{"formula": "low-density a-InGaZnO₄ (ρ = 5.53 g/cm³)", "case": "O atom (bonded to 1 In and 2 Ga; 2.63 Å from the defect) at interstitial H (charge -1; as a hydroxyl; nearest metals Ga at 2.4 Å, In at 2.8 Å, In at 2.8 Å, Ga at 2.9 Å and Zn at 2.9 Å)", "xc": "LAK on r2SCAN geometries", "remark": "such values missed their lab check; a learned potential made the glass; it may ionize in a larger cell; metals trap two of the electrons, and in HSE06 such forms are almost never as stable as charge +1; includes a lasting rearrangement of the glass", "¹⁷O quadrupole coupling constant (C_Q) [MHz]": 4.08}